First-principles data

1. Hf–Al–Si–O–N glass (21.6 at.% Hf, 13.5 at.% Al, 3.5 at.% Si, 42.9 at.% O and 18.4 at.% N): r2SCAN+rVV10 (remark: a learned potential made the glass; this method failed its lab check; its conductivities tend to be low) vibrational thermal conductivity at 100 K in the Allen–Feldman model 0.359 W/mK, vibrational thermal conductivity at 150 K in the Allen–Feldman model 0.515 W/mK, vibrational thermal conductivity at 200 K in the Allen–Feldman model 0.641 W/mK, vibrational thermal conductivity at 250 K in the Allen–Feldman model 0.737 W/mK, vibrational thermal conductivity at 400 K in the Allen–Feldman model 0.901 W/mK, vibrational thermal conductivity at 500 K in the Allen–Feldman model 0.954 W/mK
2. amorphous Ge35Sb14Se29Te22: r2SCAN+rVV10 (remark: a learned potential made the glass; this method failed its lab check; its conductivities tend to be low) vibrational thermal conductivity at 100 K in the Allen–Feldman model 0.160 W/mK, vibrational thermal conductivity at 150 K in the Allen–Feldman model 0.168 W/mK, vibrational thermal conductivity at 200 K in the Allen–Feldman model 0.172 W/mK, vibrational thermal conductivity at 250 K in the Allen–Feldman model 0.173 W/mK, vibrational thermal conductivity at 400 K in the Allen–Feldman model 0.175 W/mK, vibrational thermal conductivity at 500 K in the Allen–Feldman model 0.176 W/mK
3. GeTeS glass (atomic ratio Ge:Te:S = 40:53:7): r2SCAN+rVV10 (remark: a learned potential made the glass; this method failed its lab check; its conductivities tend to be low) vibrational thermal conductivity at 600 K in the Allen–Feldman model 0.155 W/mK
4. GeTeSe glass (atomic ratio Ge:Te:Se = 36:28:36): r2SCAN+rVV10 (remark: a learned potential made the glass; this method failed its lab check; its conductivities tend to be low) vibrational thermal conductivity at 100 K in the Allen–Feldman model 0.130 W/mK, vibrational thermal conductivity at 150 K in the Allen–Feldman model 0.137 W/mK, vibrational thermal conductivity at 200 K in the Allen–Feldman model 0.140 W/mK, vibrational thermal conductivity at 250 K in the Allen–Feldman model 0.141 W/mK, vibrational thermal conductivity at 400 K in the Allen–Feldman model 0.143 W/mK, vibrational thermal conductivity at 500 K in the Allen–Feldman model 0.143 W/mK
5. Si13.5Hf12.8Al8.3O65.3 glass: r2SCAN+rVV10 (remark: a learned potential made the glass; this method failed its lab check; its conductivities tend to be low) vibrational thermal conductivity at 600 K in the Allen–Feldman model 0.825 W/mK
6. Ta19.8Al5.9Hf5.3O69 glass: r2SCAN+rVV10 (remark: a learned potential made the glass; this method failed its lab check; its conductivities tend to be low) vibrational thermal conductivity at 600 K in the Allen–Feldman model 0.854 W/mK
7. Zr30Ge1.7Hf1.7O66.7 glass: r2SCAN+rVV10 (remark: a learned potential made the glass; this method failed its lab check; its conductivities tend to be low) vibrational thermal conductivity at 600 K in the Allen–Feldman model 1.23 W/mK
8. Zn34.7In12.2O53.1 glass: r2SCAN+rVV10 (remark: a learned potential made the glass; this method failed its lab check; its conductivities tend to be low) vibrational thermal conductivity at 600 K in the Allen–Feldman model 0.868 W/mK
9. amorphous Zr58La30Si12 oxide: r2SCAN+rVV10 (remark: a learned potential made the glass; this method failed its lab check; its conductivities tend to be low) vibrational thermal conductivity at 600 K in the Allen–Feldman model 0.945 W/mK
10. In15.7Zn12.9Sn11.7O59.8 glass: r2SCAN+rVV10 (remark: a learned potential made the glass; this method failed its lab check; its conductivities tend to be low) vibrational thermal conductivity at 100 K in the Allen–Feldman model 0.446 W/mK, vibrational thermal conductivity at 150 K in the Allen–Feldman model 0.586 W/mK, vibrational thermal conductivity at 200 K in the Allen–Feldman model 0.683 W/mK, vibrational thermal conductivity at 250 K in the Allen–Feldman model 0.750 W/mK, vibrational thermal conductivity at 400 K in the Allen–Feldman model 0.851 W/mK, vibrational thermal conductivity at 500 K in the Allen–Feldman model 0.881 W/mK
11. GeAsTeSe glass (atomic ratio Ge:As:Te:Se = 28:31:16:25): r2SCAN+rVV10 (remark: a learned potential made the glass; this method failed its lab check; its conductivities tend to be low) vibrational thermal conductivity at 100 K in the Allen–Feldman model 0.136 W/mK, vibrational thermal conductivity at 150 K in the Allen–Feldman model 0.144 W/mK, vibrational thermal conductivity at 200 K in the Allen–Feldman model 0.147 W/mK, vibrational thermal conductivity at 250 K in the Allen–Feldman model 0.149 W/mK, vibrational thermal conductivity at 400 K in the Allen–Feldman model 0.151 W/mK, vibrational thermal conductivity at 500 K in the Allen–Feldman model 0.151 W/mK
12. SiSe glass (atomic ratio Si:Se = 37:63): r2SCAN+rVV10 (remark: a learned potential made the glass; this method failed its lab check; its conductivities tend to be low) vibrational thermal conductivity at 100 K in the Allen–Feldman model 0.135 W/mK, vibrational thermal conductivity at 150 K in the Allen–Feldman model 0.152 W/mK, vibrational thermal conductivity at 200 K in the Allen–Feldman model 0.162 W/mK, vibrational thermal conductivity at 250 K in the Allen–Feldman model 0.168 W/mK, vibrational thermal conductivity at 400 K in the Allen–Feldman model 0.177 W/mK, vibrational thermal conductivity at 500 K in the Allen–Feldman model 0.180 W/mK
13. amorphous Si86Ti14 oxide: r2SCAN+rVV10 (remark: a learned potential made the glass; the cells have voids; this method failed its lab check; its conductivities tend to be low) vibrational thermal conductivity at 100 K in the Allen–Feldman model 0.469 W/mK, vibrational thermal conductivity at 150 K in the Allen–Feldman model 0.640 W/mK, vibrational thermal conductivity at 200 K in the Allen–Feldman model 0.757 W/mK, vibrational thermal conductivity at 250 K in the Allen–Feldman model 0.842 W/mK, vibrational thermal conductivity at 400 K in the Allen–Feldman model 0.995 W/mK, vibrational thermal conductivity at 500 K in the Allen–Feldman model 1.05 W/mK
14. Zr–Al–Hf–Y–O–N glass (19.1 at.% Zr, 12.6 at.% Al, 4.5 at.% Hf, 4.5 at.% Y, 32.7 at.% O and 26.7 at.% N): r2SCAN+rVV10 (remark: a learned potential made the glass; this method failed its lab check; its conductivities tend to be low) vibrational thermal conductivity at 100 K in the Allen–Feldman model 0.427 W/mK, vibrational thermal conductivity at 150 K in the Allen–Feldman model 0.611 W/mK, vibrational thermal conductivity at 200 K in the Allen–Feldman model 0.750 W/mK, vibrational thermal conductivity at 250 K in the Allen–Feldman model 0.851 W/mK, vibrational thermal conductivity at 400 K in the Allen–Feldman model 1.02 W/mK, vibrational thermal conductivity at 500 K in the Allen–Feldman model 1.07 W/mK
15. amorphous La44Hf28Sr28 oxide: r2SCAN+rVV10 (remark: a learned potential made the glass; this method failed its lab check; its conductivities tend to be low) vibrational thermal conductivity at 100 K in the Allen–Feldman model 0.413 W/mK, vibrational thermal conductivity at 150 K in the Allen–Feldman model 0.535 W/mK, vibrational thermal conductivity at 200 K in the Allen–Feldman model 0.615 W/mK, vibrational thermal conductivity at 250 K in the Allen–Feldman model 0.667 W/mK, vibrational thermal conductivity at 400 K in the Allen–Feldman model 0.743 W/mK, vibrational thermal conductivity at 500 K in the Allen–Feldman model 0.764 W/mK
16. amorphous Si70Al15Sr15 oxide: r2SCAN+rVV10 (remark: a learned potential made the glass; this method failed its lab check; its conductivities tend to be low) vibrational thermal conductivity at 600 K in the Allen–Feldman model 0.994 W/mK
17. Si21.1B11.3Zr2.8O64.8 glass: r2SCAN+rVV10 (remark: a learned potential made the glass; this method failed its lab check; its conductivities tend to be low) vibrational thermal conductivity at 100 K in the Allen–Feldman model 0.364 W/mK, vibrational thermal conductivity at 150 K in the Allen–Feldman model 0.486 W/mK, vibrational thermal conductivity at 200 K in the Allen–Feldman model 0.573 W/mK, vibrational thermal conductivity at 250 K in the Allen–Feldman model 0.638 W/mK, vibrational thermal conductivity at 400 K in the Allen–Feldman model 0.761 W/mK, vibrational thermal conductivity at 500 K in the Allen–Feldman model 0.810 W/mK
18. GeS glass: r2SCAN+rVV10 (remark: a learned potential made the glass; this method failed its lab check; its conductivities tend to be low) vibrational thermal conductivity at 600 K in the Allen–Feldman model 0.263 W/mK
19. Ti29.4La4.8O65.9 glass: r2SCAN+rVV10 (remark: a learned potential made the glass; this method failed its lab check; its conductivities tend to be low) vibrational thermal conductivity at 600 K in the Allen–Feldman model 1.28 W/mK
20. Zn30.9Ga12In3.2O53.8 glass: r2SCAN+rVV10 (remark: a learned potential made the glass; this method failed its lab check; its conductivities tend to be low) vibrational thermal conductivity at 600 K in the Allen–Feldman model 0.849 W/mK
21. Al22.2Si14.8O63 glass: r2SCAN+rVV10 (remark: a learned potential made the glass; this method failed its lab check; its conductivities tend to be low) vibrational thermal conductivity at 600 K in the Allen–Feldman model 1.35 W/mK
22. Al32B8O60 glass: r2SCAN+rVV10 (remark: a learned potential made the glass; this method failed its lab check; its conductivities tend to be low) vibrational thermal conductivity at 600 K in the Allen–Feldman model 1.69 W/mK
23. Zn27.6W7.6Ge4.8O60 glass: r2SCAN+rVV10 (remark: a learned potential made the glass; this method failed its lab check; its conductivities tend to be low) vibrational thermal conductivity at 600 K in the Allen–Feldman model 0.690 W/mK
24. GeAsSe glass (atomic ratio Ge:As:Se = 27:38:35): r2SCAN+rVV10 (remark: a learned potential made the glass; this method failed its lab check; its conductivities tend to be low) vibrational thermal conductivity at 600 K in the Allen–Feldman model 0.169 W/mK
25. SiN0.299 glass (2.402 g/cc): r2SCAN+rVV10 (remark: a learned potential made the glass; this method failed its lab check; its conductivities tend to be low) vibrational thermal conductivity at 100 K in the Allen–Feldman model 0.423 W/mK, vibrational thermal conductivity at 150 K in the Allen–Feldman model 0.583 W/mK, vibrational thermal conductivity at 200 K in the Allen–Feldman model 0.679 W/mK, vibrational thermal conductivity at 250 K in the Allen–Feldman model 0.738 W/mK, vibrational thermal conductivity at 400 K in the Allen–Feldman model 0.820 W/mK, vibrational thermal conductivity at 500 K in the Allen–Feldman model 0.843 W/mK
26. La–Zr–O–N glass (22.9 at.% La, 15.3 at.% Zr, 55.6 at.% O and 6.2 at.% N): r2SCAN+rVV10 (remark: a learned potential made the glass; this method failed its lab check; its conductivities tend to be low) vibrational thermal conductivity at 600 K in the Allen–Feldman model 0.872 W/mK
27. ZnSnO3 glass: r2SCAN+rVV10 (remark: a learned potential made the glass; this method failed its lab check; its conductivities tend to be low) vibrational thermal conductivity at 100 K in the Allen–Feldman model 0.465 W/mK, vibrational thermal conductivity at 150 K in the Allen–Feldman model 0.614 W/mK, vibrational thermal conductivity at 200 K in the Allen–Feldman model 0.716 W/mK, vibrational thermal conductivity at 250 K in the Allen–Feldman model 0.787 W/mK, vibrational thermal conductivity at 400 K in the Allen–Feldman model 0.896 W/mK, vibrational thermal conductivity at 500 K in the Allen–Feldman model 0.928 W/mK
28. Ge27.3Bi7.3O65.5 glass: r2SCAN+rVV10 (remark: a learned potential made the glass; this method failed its lab check; its conductivities tend to be low) vibrational thermal conductivity at 600 K in the Allen–Feldman model 0.558 W/mK
29. Hf16Si9.9Mg6.4Ti3.2O64.5 glass: r2SCAN+rVV10 (remark: a learned potential made the glass; this method failed its lab check; its conductivities tend to be low) vibrational thermal conductivity at 600 K in the Allen–Feldman model 0.914 W/mK
30. SiCO glass (atomic ratio Si:C:O = 71:23:6, 2.424 g/cc): r2SCAN+rVV10 (remark: a learned potential made the glass; this method failed its lab check; its conductivities tend to be low) vibrational thermal conductivity at 100 K in the Allen–Feldman model 0.398 W/mK, vibrational thermal conductivity at 150 K in the Allen–Feldman model 0.560 W/mK, vibrational thermal conductivity at 200 K in the Allen–Feldman model 0.659 W/mK, vibrational thermal conductivity at 250 K in the Allen–Feldman model 0.720 W/mK, vibrational thermal conductivity at 400 K in the Allen–Feldman model 0.804 W/mK, vibrational thermal conductivity at 500 K in the Allen–Feldman model 0.827 W/mK
31. C:H glass (89 at.% C and 11 at.% H, 3.221 g/cc): r2SCAN+rVV10 (remark: a learned potential made the glass; the glass is under strong stress; this method failed its lab check; its conductivities tend to be low) vibrational thermal conductivity at 100 K in the Allen–Feldman model 0.482 W/mK, vibrational thermal conductivity at 150 K in the Allen–Feldman model 0.972 W/mK, vibrational thermal conductivity at 200 K in the Allen–Feldman model 1.49 W/mK, vibrational thermal conductivity at 250 K in the Allen–Feldman model 1.97 W/mK, vibrational thermal conductivity at 400 K in the Allen–Feldman model 3.05 W/mK, vibrational thermal conductivity at 500 K in the Allen–Feldman model 3.50 W/mK
32. Sn19.4In6.5W6.5O67.7 glass: r2SCAN+rVV10 (remark: a learned potential made the glass; this method failed its lab check; its conductivities tend to be low) vibrational thermal conductivity at 600 K in the Allen–Feldman model 0.803 W/mK